tetragonal WFe2Ni (P4/mmm), +0.8% equibiaxial strain in (001); PET-OMat-S (machine-learned potential); strain energy 1.209 meV per atom; mean in-plane stress σ_∥ (positive = tensile) 1.959 GPa